Simulation summary

| Crystal | Symmetry | System | Method | Remark | Result |
|---|---|---|---|---|---|
| ZrSi2 | Cmcm | free-standing 1.32 nm diameter [001] nanowire, 30 atoms per repeat, as Zr10Si20 | RPBE on rescaled r2SCAN geometries | not checked against measurements | E − E_bulk per atom at 0 K 0.491 eV atom⁻¹; surface excess energy based on nominal area at 0 K 1.53 J m-2 |
| P on Si's site near the interface of SiO2 on Si(001) (model 3) | - | 1.5 Å into the amorphous SiO2 from interface 2, at a site bonded to 4 O | HSE06 hybrid DFT | one site in one model | total spin magnetic moment (q = -1) 0.00 Bohr magnetons; P–O bond length, the shortest bond of the P atom, in charge state -1 1.625 Å; IAO partial charge on P (charge state -1) 1.31 e |
| gas-phase dissociation CoCp(CO)(OH2)⁻ (in loosely held pieces) → CoCp(CO)⁻ + H2O | - | - | ωB97M-V//ωB97X-D3(BJ) | not checked against measurements; spin-contaminated | ΔE_diss(0 K) 0.43 eV |
| amorphous InGaZnO4 of low density (5.53 g/cm³) | - | O atom (neighbours Ga at 1.98 Å (which has 5 O), In at 2.08 Å (5 O), In at 2.24 Å (6 O), Zn at 2.30 Å (5 O)), defect-free, quenched sample 7, 1 eV broadening, energy scale calibrated to ZnO's measured peak | r2SCAN with half a core hole | not checked against measurements; a learned potential made the glass | O K-edge peak absorption cross section (single peak) 1.28 Mb |